Computed values

formula & symmetry & case & functional & remark & polaron binding energy [eV] \\
\hline
CuInGeSe$_4$ & I-4, No. 82 & excess electron self-trapped as a small polaron & r²SCAN+rVV10 & no self-trapped carrier was found & 0.00 \\